Calculated properties

1. amorphous InGaZnO4 (cooled at 3 K/ps), Ga atom (bonded to 5 O; 2.20 Å from the defect) at an O vacancy (charge +2; the missing O was bonded to 1 In, 1 Ga and 2 Zn; nearest metals Zn at 2.1 Å, Zn at 2.2 Å, Ga at 2.2 Å, In at 2.3 Å and Ga at 2.9 Å): LAK on r2SCAN geometries (remark: such values missed their lab check; a learned potential made the glass) quadrupole coupling C_Q of ⁷¹Ga 11.1 MHz